Computed values

The (010) surface of FeNiB2 in P21/m (7.5 Å film) was studied in GGA-PBEsol (remark: doubtful), where its average distance from each atom to its closest neighbor equals 1.917 Å, its separation of the film's two opposite outermost atomic planes equals 5.937 Å and its shortest interatomic distance equals 1.757 Å. The (100) surface of Hf2GeSi3 in C2 (6.6 Å film) was studied in GGA-PBEsol, where its average distance from each atom to its closest neighbor equals 2.636 Å, its separation of the film's two opposite outermost atomic planes equals 4.575 Å and its shortest interatomic distance equals 2.596 Å. The (11-20) surface of ordered Hg₀.₈Zn₀.₂Se in R3m (4.3 Å slab) was studied in GGA-PBEsol, where its average distance from each atom to its closest neighbor equals 2.516 Å, its separation of the film's two opposite outermost atomic planes equals 2.683 Å and its shortest interatomic distance equals 2.367 Å. Within PBE+D3(BJ), a two-dimensional structure of MoAsF in R3m (N = 2 layers) is found to have an average distance from each atom to its closest neighbor of 2.312 Å, a distance between the outermost atomic planes of 9.255 Å and an average spacing between adjacent layers of 6.075 Å. Within GGA-PBE, the (10-10) surface of ordered Mg₀.₅Zn₀.₅Se in P6₃mc (10.8 Å slab) is found to have an average distance from each atom to its closest neighbor of 2.458 Å, a separation of the film's two opposite outermost atomic planes of 10.28 Å and a shortest interatomic distance of 2.313 Å. The (010) surface of TiPtNiAl₃ in Amm2 (7.8 Å slab) was studied in GGA-PBEsol, where its average distance from each atom to its closest neighbor equals 2.582 Å, its separation of the film's two opposite outermost atomic planes equals 6.102 Å and its shortest interatomic distance equals 2.443 Å. The (100) surface of WAlBi in I4mm (5.3 Å slab) was studied in GGA-PBE, where its average distance from each atom to its closest neighbor equals 2.652 Å, its separation of the film's two opposite outermost atomic planes equals 4.162 Å and its shortest interatomic distance equals 2.333 Å. The (100) surface of WIrO₄ in Cmmm (6.5 Å slab) was studied in GGA-PBEsol, where its average distance from each atom to its closest neighbor equals 1.925 Å, its separation of the film's two opposite outermost atomic planes equals 6.281 Å and its shortest interatomic distance equals 1.800 Å. Within GGA-PBEsol, the (100) surface of ZrGeSb in P4/nmm (7.6 Å film) is found to have an average distance from each atom to its closest neighbor of 2.764 Å, a separation of the film's two opposite outermost atomic planes of 5.759 Å and a shortest interatomic distance of 2.604 Å. Within GGA-PBEsol, the (101) surface of RbFe₂As₂ in I4/mmm (10.7 Å slab) (remark: doubtful) is found to have an average distance from each atom to its closest neighbor of 2.510 Å, a separation of the film's two opposite outermost atomic planes of 9.903 Å and a shortest interatomic distance of 2.261 Å. Within GGA-PBEsol, the (100) surface of TiZnTe₄ in P2/m (17.7 Å slab) is found to have an average distance from each atom to its closest neighbor of 2.713 Å, a separation of the film's two opposite outermost atomic planes of 15.29 Å and a shortest interatomic distance of 2.655 Å. Within GGA-PBE, the (001) surface of SnF₂ (tin difluoride) in P4₁2₁2 (10.7 Å slab) is found to have an average distance from each atom to its closest neighbor of 2.103 Å, a separation of the film's two opposite outermost atomic planes of 8.345 Å and a shortest interatomic distance of 2.061 Å.